Computed values

Crystal  Space group  System  Method  Remark  Result
tetragonal Co3AgNi4  P4/mmm, no. 123  on the lattice of Co3CuNi4  DFT-r2SCAN  -  density of states within about 0.2 eV of the Fermi level 0.765 states/eV per atom; spin polarisation near the Fermi level -63.93 %; largest spin moment on one atom 1.895 μB
triclinic C8H10N2O6  P1, no. 1  at 1.5 GPa  rVV10  -  theoretical band gap 1.91 eV
triclinic C30H20  P-1, no. 2  -  r²SCAN+D4  doubtful  electron effective mass 5.32 electron masses
HfSn3S7Te  P3m1  -  rev-vdW-DF2  -  volume 23.9 Å³ per atom